With r2SCAN, we obtain for the Cu Σ5(210) GB with two C interstitials (sites 1 and 2) in a 2× supercell an energy of segregation per defect of -1.37 eV, an excess volume V$_{ex}$ of 0.881 Å and a specific resistance of 0.7031 fΩ m².
Calculations on Mo Σ5(310) GB + O_i (site 1) + C_i (site 2) + S_Mo (tight site) with r2SCAN yield an energy of segregation per defect of -1.43 eV, an excess volume V$_{ex}$ of 1.56 Å and a specific resistance of 1.569 fΩ m².
Calculations on the P-doped Ir Σ11(113) grain boundary (substitution at the loose site) with r2SCAN (VASP, on a learned potential's structure, coarse mesh) yield an energy of segregation per defect of -1.66 eV and a specific grain-boundary energy of -1.53 J m⁻².
With PET-MAD (a learned potential), we obtain for a Σ3(112) twin boundary in molybdenum with one oxygen atom at interstitial position 2 and another replacing the host atom at the small-volume site an energy of segregation per defect of -2.52 eV, a specific grain-boundary energy of -6.04 J m⁻² and an excess volume V$_{ex}$ of 1.04 Å.
Calculations on a Σ13(320) grain boundary in copper with one sulfur atom occupying interstice 1 and another replacing the host atom at the expanded site with r2SCAN (our DFT code, on a learned potential's structure, mesh ang: 32) yield an energy of segregation per defect of -1.09 eV.
With r2SCAN (our DFT code, relaxing), we obtain for the Σ5(310) grain boundary of W doped interstitially with Cl at site 2 an energy of segregation per defect of -3.54 eV, a specific grain-boundary energy of -1.16 J m⁻² and an excess volume V$_{ex}$ of 1.52 Å.
With PET-MAD (a learned potential), we obtain for a Σ9(114) grain boundary in W with substitutional Si at the loose site an energy of segregation per defect of -1.50 eV and an excess volume V$_{ex}$ of 0.814 Å.
Calculations on a Σ17(530) Mo GB (variant 2) with B_i in void 1 with PET-MAD (a learned potential) yield an energy of segregation per defect of -3.17 eV, a specific grain-boundary energy of 0.202 J m⁻² and an excess volume V$_{ex}$ of 0.341 Å.
With PET-MAD (a learned potential), we obtain for a Σ3 (110) twist boundary in copper with oxygen replacing the host atom at the large-volume site an energy of segregation per defect of -0.367 eV and an excess volume V$_{ex}$ of 0.739 Å.
With PET-MAD (a learned potential), we obtain for a Σ17(530) grain boundary in W (structure 2) with B at interstitial site 1 and C at interstitial site 2 an energy of segregation per defect of -3.42 eV, a specific grain-boundary energy of -1.17 J m⁻² and an excess volume V$_{ex}$ of 0.485 Å.
Calculations on a (10-12) ruthenium grain boundary with one atom removed from the small-volume site per 2-fold cell with PET-MAD (a learned potential) yield an energy of segregation per defect of -0.961 eV, a specific grain-boundary energy of 1.34 J m⁻² and an excess volume V$_{ex}$ of 0.222 Å.
Calculations on a Σ7(123) W GB whose interstitial site 1 is occupied by H with PET-MAD (a learned potential) yield an energy of segregation per defect of -1.00 eV and an excess volume V$_{ex}$ of 0.323 Å.
Calculations on the Ru (11-22) GB decorated with S on the dilated substitutional site with r2SCAN (our DFT code, relaxing) yield an energy of segregation per defect of -1.25 eV, an excess volume V$_{ex}$ of 0.737 Å and a specific resistance of 0.6643 fΩ m².
With PET-MAD (a learned potential, grain ang: 16, relaxed ang: 12), we obtain for a Σ7(123) grain boundary in Mo, second form, with C in hole 2 an energy of segregation per defect of -1.50 eV and an excess volume V$_{ex}$ of 0.293 Å.
Calculations on the Rh Σ11(113) grain boundary with C at interstitial site 1 with r2SCAN (our DFT code, on a learned potential's structure, coarse mesh) yield an energy of segregation per defect of 0.0122 eV and a specific grain-boundary energy of 0.515 J m⁻².
Calculations on a Ru (10-15) grain boundary with interstitial C at sites 1 and 3 and substitutional O at the tight site with r2SCAN yield an energy of segregation per defect of -1.52 eV, a specific grain-boundary energy of -0.28 J m⁻² and an excess volume V$_{ex}$ of 0.723 Å.